Simulation summary

BEEF-vdW gives Pd on the Pt site (site 2 of 3) in Pt5Cu3 (R-3m) (with 5% palladium) a density of states within about 0.4 eV of the Fermi level of 0.782 states/eV per atom. N12 gives the La2Rh2Au (100) surface (P4/mbm) (d_slab = 3.7 Å) (remark: doubtful: it includes the strain energy of another functional's geometry) a surface energy of 1.09 J/m2. PBEsol gives a neutral Ga antisite on the Mg site in Mg2Pt9Ga (P4/mmm) (24-atom supercell, referenced to the pure elements) a formation energy of 0.46 eV. SevenNet-l3i5 (machine-learned potential) gives ZrV6Mn2 (C2/m) a volume of 13.8 Å³/atom. PET-OMat-S (machine-learned potential) gives TiTaNb2N4 (P4mm) a lowest optical phonon at the zone centre (negative if imaginary) of 87.32 cm⁻¹. r2SCAN gives LaPt3Au (Imm2) a formation energy of -0.58 eV/atom. r2SCAN+SOC gives LaSeCl (Pnma) (remark: doubtful: it includes the strain energy of another functional's geometry) a formation energy of -2.56 eV/atom. r2SCAN predicts that Pt substituting for Al in MnAl (Pm-3m) (1 in 16) has a density of states within about 0.4 eV of the Fermi level of 0.522 states/eV per atom, a spin polarisation near the Fermi level of -36.86 %, a net spin moment of the cell of 53.88 μB and a largest spin moment on one atom of 3.549 μB. r2SCAN gives Sr2CuO3 (Immm) a density of states within about 0.4 eV of the Fermi level of 0.134 states/eV per atom. r2SCAN gives the (11-20) surface of Na2Ta2SeS3 (P3m1) (6.8 Å film) (remark: doubtful: it includes the strain energy of another functional's geometry) a surface energy of 1.20 J/m2. optB88-vdW gives Ta on the Hf site (8-fold site) in Hf5CuPb3 (P6_3/mcm) (with 10% tantalum) a density of states within about 0.4 eV of the Fermi level of 0.700 states/eV per atom. MS-PBEl gives the Au3Ag3Al2 (10-10) surface (P-62m) (d_slab = 18.8 Å) a density of states within about 0.2 eV of the Fermi level of 0.272 states/eV per atom. HSE06 gives a neutral Mg-on-Y antisite in Mg3Y3IrAgCu (P3) (27-atom cell) a density of states within about 0.4 eV of the Fermi level of 0.582 states/eV per atom. HSEsol predicts that Rb on the Ba site in BaSrGe2 (Pmc2_1) (1 out of 8) has a density of states within about 0.4 eV of the Fermi level of 0.250 states/eV per atom. PET-MAD-S 1.6 (machine-learned potential) predicts that ZrTaAlC (P6_3mc) has a volume of 15.7 Å³/atom. MACE-MPA-0 (machine-learned potential) predicts that Fe on the Ti site in Ti2Rh (I4/mmm) (1 out of 18) has a substitution energy of 0.92 eV. r2SCAN+D3(BJ) gives Bi7SbO4S8 (I4mm) a volume of 21.4 Å³/atom. HSE06 predicts that the La2Pt2In (100) surface (P4/mbm) (d_slab = 7.8 Å) has a calculated band gap of 0.00 eV. PBEsol gives the Ag2CuAl2 (010) surface (Imm2) (d_slab = 7.5 Å) a calculated band gap of 0.00 eV. r2SCAN gives Al on the Co site in La3CoBi (R-3m) (1 out of 7) a density of states within about 0.4 eV of the Fermi level of 0.836 states/eV per atom. PBEsol predicts that TaNbSn (I4mm) has an elastic constant C13 of 114.1 GPa, an elastic constant C33 of 301.5 GPa, an elastic constant C44 of 95.86 GPa, a Poisson's ratio (Hill average) of 0.281, a longitudinal speed of sound in a polycrystal of 4.992 km/s and a transverse speed of sound in a polycrystal of 2.756 km/s. SOGGA gives Co2Pd3Ni3 (Cm) a density of states within about 0.4 eV of the Fermi level of 1.297 states/eV per atom, a spin polarisation near the Fermi level of -65.11 % and a largest spin moment on one atom of 1.871 μB. PBEsol gives the Heusler ThAu2In (110) surface (d_slab = 12.5 Å) a work function of 4.04 eV. PBEsol predicts that Pt5Sn2 (P4/mmm) has a density of states within about 0.4 eV of the Fermi level of 0.274 states/eV per atom.